GGA-PBEsol gives ScAu2Si (Cmcm) a heat of formation of -0.6 eV atom⁻¹. r2SCAN+SOC gives tetragonal lanthanum rhodium palladium phosphide (LaRhPdP2) (No. 129) a heat of formation of -1.2 eV atom⁻¹. r²SCAN predicts that monoclinic ordered CdS0.2Te0.2Se0.6 (No. 6) has a heat of formation of -0.7 eV atom⁻¹. MS-PBEl gives cubic intermetallic LaYAgAl (No. 216) (remark: doubtful: it includes the strain energy of another functional's geometry) a heat of formation of -0.3 eV atom⁻¹.